Calculated properties

When gaseous Fe(CO)4 (name: tetracarbonyliron) is calculated with binary-encounter-Bethe (BEB) theory on Hartree-Fock orbitals with an ωB97M-V threshold (remark: not checked against measurements; a ground state's spin is unsure), the total electron-impact ionization cross section at 8 eV is 0.0200 Å², the total electron-impact ionization cross section at 10 eV is 0.432 Å², the total electron-impact ionization cross section at 12 eV is 0.863 Å², the total electron-impact ionization cross section at 15 eV is 1.44 Å² and the total electron-impact ionization cross section at 20 eV is 2.91 Å². We ran binary-encounter-Bethe (BEB) theory on Hartree-Fock orbitals with an ωB97M-V threshold on gaseous Ge(NH2)(dmamp) (name: amido(1-dimethylamino-2-methyl-2-propoxo)germanium) (remark: not checked against measurements) and found that its total electron-impact ionization cross section at 8 eV is 0.0987 Å², its total electron-impact ionization cross section at 10 eV is 0.664 Å², its total electron-impact ionization cross section at 12 eV is 1.45 Å², its total electron-impact ionization cross section at 15 eV is 3.39 Å², its total electron-impact ionization cross section at 20 eV is 8.38 Å² and its total electron-impact ionization cross section at 30 eV is 16.3 Å². When gaseous RhCp(vtms) (name: (cyclopentadienyl)(vinyltrimethylsilane)rhodium) is calculated with binary-encounter-Bethe (BEB) theory on Hartree-Fock orbitals with an ωB97M-V threshold (remark: not checked against measurements), the total electron-impact ionization cross section at 8 eV is 0.418 Å², the total electron-impact ionization cross section at 10 eV is 1.09 Å², the total electron-impact ionization cross section at 12 eV is 2.48 Å², the total electron-impact ionization cross section at 15 eV is 5.56 Å², the total electron-impact ionization cross section at 20 eV is 12.6 Å² and the total electron-impact ionization cross section at 30 eV is 22.9 Å². When gaseous Y(NH2)2 (name: diamidoyttrium) is calculated with binary-encounter-Bethe (BEB) theory on G0W0 levels//ωB97X-D3(BJ) (remark: not checked against measurements), the total electron-impact ionization cross section at 8 eV is 1.15 Å², the total electron-impact ionization cross section at 10 eV is 2.12 Å², the total electron-impact ionization cross section at 12 eV is 3.24 Å², the total electron-impact ionization cross section at 15 eV is 4.92 Å², the total electron-impact ionization cross section at 20 eV is 7.27 Å² and the total electron-impact ionization cross section at 30 eV is 9.87 Å².